Simulation summary

formula; space group; functional; theoretical VBM–CBM gap [eV]
Nb5Ir; P2/m; DFT-PBEsol; 0.00
LiScPtSi; F-43m; DSH; 1.36